Simulation summary

glassy 54SnO2–46ZnO (mol%) by r2SCAN+rVV10 (remark: a learned potential made the glass; this method failed its lab check; its conductivities tend to be low) -> Allen-Feldman thermal conductivity (100 K) 0.463 W/(m K), Allen-Feldman thermal conductivity (150 K) 0.610 W/(m K), Allen-Feldman thermal conductivity (200 K) 0.711 W/(m K), Allen-Feldman thermal conductivity (250 K) 0.781 W/(m K), Allen-Feldman thermal conductivity (400 K) 0.889 W/(m K), Allen-Feldman thermal conductivity (500 K) 0.921 W/(m K)
glassy 31.9In2O3–33.3SnO2–27.8ZnO–6.9Ga2O3 (mol%) by r2SCAN+rVV10 (remark: a learned potential made the glass; this method failed its lab check; its conductivities tend to be low) -> Allen-Feldman thermal conductivity (600 K) 0.872 W/(m K)